DFT results

At the PBEsol level, a (112̄0) slab of AsIn₅Sb₄ (space group R3̄m) (8.4 Å film) shows a density of states within about 0.2 eV of the Fermi level of 0.599 states/eV per atom.

At the mBEEF level, the (100) surface of In2AsSb (space group P4/nmm) (8.5 Å film) (remark: doubtful) shows a density of states within about 0.2 eV of the Fermi level of 0.351 states/eV per atom.